First-principles data

formula & theory & remark & log10 k_HPL at 100 °C (k in cm³/molecule/s) & log10 k_HPL at 200 °C (k in cm³/molecule/s) & log10 k_HPL at 300 °C (k in cm³/molecule/s) & log10 k_HPL at 400 °C (k in cm³/molecule/s) \\
\hline
the gas-phase ligand exchange InCl3 + BBr3 → InBrCl2 + BBr2Cl & transition-state theory with Eckart tunneling on PBE0-D3(BJ)//ωB97X-D3(BJ) & not checked against measurements; overstated, as the saddle lies below the reactants & -11.8 & -12.4 & -12.8 & -13.1 \\